## HfMoN₂ (No. 187), (112̄0) surface plane, 8.9 Å thick
BLYP results
remark: doubtful: it includes the strain energy of another functional's geometry
specific surface energy: 0.9 J m-2

## lithium hydride (No. 225), (001) surface plane, 10.1 Å thick
PBE0@PBE results
CBM depth below vacuum: 1.2 eV